With r2SCAN+rVV10, we obtain for B2 HoMg(110) on top of rhombohedral LaAlO$_{3}$(11-20) (remark: this method failed a lab check: work of separation) a work of interfacial separation of 2.64 J m-2.